Calculated properties

monoclinic Lu1 O4 Sc1 (Cm) | DFT-r2SCAN | formation energy from the elements -3.20 eV atom⁻¹
cubic C1 Sn7 (P-43m), sheared by +3% between the [001] and [110] axes | HSEsol | calculated Eg 0.00 eV
monoclinic Cd1 Mg2 Se4 Zn1 (Cm) | r2SCAN+D3(BJ)-ATM | mean electronic dielectric constant ε∞ 5.186 | static refractive index n(0) averaged over directions 2.277
W2Nb (Cmmm), on the lattice of W2Re | DFT-HSE06 | mean density of states in a window of roughly ±0.2 eV centred on EF 0.346 states/eV per atom
TaRuVN3 (P3) | DFT-r2SCAN | density 9.957 g/cm³ | mean nearest-neighbour distance 2.024 angstrom | cell parameter a 5.098 angstrom | c 5.558 angstrom | average distance from the Ru site to the atoms in its nearest-neighbour shell 2.090 angstrom
tetragonal In1 Lu1 N4 Sc2 (P4/mmm) | DFT-PBEsol (remark: without LO-TO splitting) | maximum zone-center phonon frequency (no LO-TO splitting) 518 cm^-1
trigonal Li1 Na1 S4 Ta2 (P-3m1) | DFT-HSE06 | cell parameter a 3.352 angstrom | c 13.56 angstrom | density 6.542 g/cm³ | mean nearest-neighbour distance 2.531 angstrom
ZrAgAl2 (P4/mmm), on the lattice of ZrCuAl2 | DFT-r2SCAN | basal-plane ρe-ph at 300 K 12.25 micro-ohm cm | 300 K lattice-scattering resistivity along c 8.974 micro-ohm cm | EPC constant λ 0.228 | conduction-electron mean free path at 300 K 14.37 nm
rhombohedral Si3 Te4 (R-3m), at the lattice parameters of Ge3Te4 | r2SCAN+rVV10 | mean nearest-neighbour distance 2.776 angstrom | average nearest-neighbor distance at the 6-coordinate Si site 2.851 angstrom
rhombohedral S1 Sb3 Sc1 Te5 (R3m) | DFT-HSE06 | me* 0.19 m_e
KLiCdS2 (I-4m2) | PET-MAD-S 1.6 (machine-learned potential) | bulk modulus B0 27 GPa
tetragonal Mg1 S3 Sn2 (I4/mmm) | DFT-r2SCAN | formation energy from the elements -0.78 eV atom⁻¹
tetragonal Al2 S1 Si1 (I-42d) | DFT-PBEsol | θD from elastic constants 463.4 K
trigonal Mg2 S1 Se3 Zn2 (P3m1) | PET-OMAD-S (machine-learned potential) | formation energy from the elements -0.95 eV atom⁻¹
orthorhombic As1 Cd1 P1 Sn1 (I212121) | HISS | me* 0.07 m_e
trigonal Pt1 S3 Te1 Zr1 (P3m1), (0001) in-plane biaxial strain of -0.5% | rVV10 (remark: without LO-TO splitting) | maximum zone-center phonon frequency (no LO-TO splitting) 308 cm^-1